First-principles data

| Crystal | Symmetry | Method | Magnetic moment [μB per atom] |
|---|---|---|---|
| Ir₂Co₃Al₅ | P6̄m2 | PBE | 0.47 |
| Cr3Si | Fm-3m | PBEsol | 0.22 |